Computed values

Within PBEsol, a neutral nitrogen vacancy defect in HfZrN2 (Pmmn, orthorhombic) (simulation box of 32 atoms) is found to have a density of states within about 0.4 eV of the Fermi energy of 0.301 states/eV per atom.
MgFeC2O6 (R-3) was studied in MS1, where its density of states within about 0.4 eV of the Fermi energy equals 0.278 states/eV per atom, its spin polarisation near the Fermi level equals -100 % and its largest local magnetic moment (spin contribution) equals 3.686 μB.